First-principles data

Ba2TiTaO6 (space group P4/mmm, No. 123) by r2SCAN+D3(BJ) -> DOS near E_F (about ±0.2 eV) 0.232 states/eV per atom
Fe3Ga2Al (space group P4/mmm, No. 123) by DFT (PBEsol) -> crystal density 7.980 g cm⁻³, average nearest-neighbor distance 2.459 Å, unit-cell parameter a 2.855 Å, cell length c 8.524 Å, avg. NN distance at the Fe site (8 neighbors) 2.469 Å